Formula; System; Method; Remark; log10 of the ratio of the uptake rate on Ru(0001) to that on SiOCH at 150 °C
bare Ru(0001) vs. methylated a-SiO2 as a SiOCH model (2.8 nm⁻² Si-CH3, 1.4 nm⁻² OH); "initial uptake of tricarbonyl(trimethylenemethane)ruthenium after the inhibitor thiophene (100 Pa; a layer with a one-molecule gap in each cell wherever it stays), precursor pressure at the surface 10 Pa"; transition-state theory on r²SCAN+rVV10 (no better than guessing on published processes); "this method missed its lab check on sticking probabilities; first steps on ideal surfaces, not a film's selectivity; one patch of a glass that a learned potential made; the slab may have a lower form; this approach missed its lab check on selectivity; uptake on Ru(0001) is rough; uptake on SiOCH may be too low"; 11.0